Computed values

scheelite-type RbO4I (001) (12.9 Å film) was studied in hybrid DFT (HSE06) (remark: doubtful: two programs disagree under PBEsol), where its computed minimum direct energy gap equals 4.788 eV.
HfZrAsP (11-20) [P-6m2, #187] (5.5 Å film) was studied in hybrid DFT (HSE06) (remark: doubtful: it includes the strain energy of another functional's geometry), where its γ_surf equals 1.74 J/m2.
A film, in (10-10) orientation, of Pt (platinum) (about 10 Å thick, with Ir for the outermost Pt) was studied in hybrid DFT (HSE06), where its computed VBM–CBM gap equals 0.00 eV.
Within DFT (r2SCAN), substitutional chlorine on the fluorine site (site 1 of 6) in PdAgF6 [P-1, #2] (1 in 36) is found to have a substitution energy E_sub of 1.22 eV.
Ge6SiC (11-20) [R3m, #160] (3.8 Å film) was studied in rev-vdW-DF2, where its electron affinity (EA) equals 4.05 eV.
Within WC, Ba4AsBr5 [Immm] (remark: doubtful: it includes the strain energy of another functional's geometry) is found to have an enthalpy of formation of -2.06 eV atom⁻¹.
Within r²SCAN+D3(BJ), CaMgCu (100) [P4/nmm, #129] (8.5 Å film) is found to have a γ_surf of 0.94 J/m2.
Within vdW-DF3-opt1, CaNi2Ga [P63/mmc] is found to have a computed VBM–CBM gap of 0.00 eV.
Within CHGNet 0.3.0+D3(BJ) (machine-learned potential), Lu2V2SeO7 [P1, #1] (middle pair) is found to have a pair binding energy (negative = bound) of -0.546 eV.
Within hybrid DFT (HSE06), Fe5CoPd4 [Pmmm, #47] is found to have a largest atomic spin magnetic moment of 3.547 Bohr magnetons.
Within DFT-PBEsol, a neutral selenium vacancy in BeCdSe2 [P-4m2, #115] (32-atom cell, from the pure elements) is found to have a defect formation enthalpy ΔHf of 2.48 eV.
Within hybrid DFT (HSE06), a (10-10) film of CaAuSb (about 8 Å thick, with Hg for the outermost Au) is found to have a computed VBM–CBM gap of 0.00 eV.
TiNbCo2Cu [Pmc21, #26] was studied in DFT-PBEsol, where its volume equals 13.2 Å^3/atom.
Substitutional tantalum on the lead site (site 1 of 2) in Pb3O4 (red lead) [Pbam, #55] (1 in 12) was studied in DFT (r2SCAN), where its substitution energy E_sub equals -6.76 eV.
Within DFT (LDA), PdAgO3 [Cmmm] is found to have an average DOS within approximately ±0.4 eV of the Fermi level of 0.415 states/eV per atom.
Within vdW-DF3-opt2, HfSbTe4 [C2/m, #12] is found to have an average DOS within approximately ±0.2 eV of the Fermi level of 0.463 states/eV per atom.